In experiments on TaSe2 (phase not stated) at ambient pressure, the bulk modulus is 44 GPa. We ran rVV10 on tantalum diselenide (space group #160) (6 GPa) and found that its bulk modulus B0 is 85 GPa.
We ran r2SCAN on ordered Sr₀.₈Ba₀.₂S (space group #139) and found that its bulk modulus B0 is 50 GPa.
When NiAg (space group #51) is calculated with PBEsol, the bulk modulus B0 is 159 GPa.
We ran EAM (force field) on Pt2PdNi3 (space group P3m1) and found that its bulk modulus B0 is 179 GPa.
We ran EAM (force field) on Pd4AgAu2 (space group C2) (C2 order) and found that its bulk modulus B0 is 171 GPa.
When Sr₂Pd₂TeSeO₁₂ (space group #5) is calculated with PBEsol, the bulk modulus B0 is 105 GPa.
When PtNiAl₂ (space group #123) is calculated with r2SCAN, the bulk modulus B0 is 189 GPa.
We ran PET-OMat-S (machine-learned potential) on Zr₆VSb₂ (space group #189) and found that its bulk modulus B0 is 99 GPa.